Calculated properties

crystal  case  method  remark  ⁷¹Ga quadrupolar coupling constant C_Q [MHz]  η (EFG)
a-InGaZnO4 (cooling rate 3 K/ps)  Ga atom (bonded to 4 O; to 5 O without the defect; 3.43 Å from the defect) at an O vacancy holding one H (charge +1; as H on metal; the missing O was bonded to 1 In, 1 Ga and 1 Zn; nearest metals In at 1.7 Å, Ga at 2.1 Å, Zn at 2.2 Å, Zn at 2.8 Å and Ga at 3.0 Å)  DFT (r2SCAN)  such values missed their lab check; a learned potential made the glass  -10.8  0.29
Ga2O3 (amorphous)  Ga atom (bonded to 5 O at 1.87 to 2.11 Å), defect-free, quenched sample 1  DFT (r2SCAN)  such values missed their lab check; a learned potential made the glass  -15.0  0.59
amorphous In-Ga-Zn oxide (In:Ga:Zn = 2:3:1)  Ga atom (bonded to 4 O at 1.81 to 1.87 Å), defect-free, quenched sample 1  DFT (r2SCAN)  such values missed their lab check; a learned potential made the glass  18.4  0.52
In-Ga-O in the amorphous phase (In:Ga at. ratio 1:1)  Ga atom (bonded to 5 O at 1.83 to 2.18 Å), defect-free, quenched sample 3  DFT (r2SCAN)  such values missed their lab check; a learned potential made the glass  15.7  0.31
a-InGaZnO (In:Ga:Zn = 1:3:2)  Ga atom (with a share of the trapped electrons; neighbours O at 1.86, 1.97, 1.99 and 1.99 Å; nearest metal In at 2.78 Å; 1.85 Å from the defect) at an O vacancy (charge 0; the missing O was bonded to 2 In and 1 Ga; nearest metals In at 1.6 Å, Ga at 1.9 Å, In at 2.0 Å, Ga at 3.2 Å and Ga at 3.2 Å)  DFT (r2SCAN)  such values missed their lab check; a learned potential made the glass; the sign means little, as η is near 1  5.4  0.97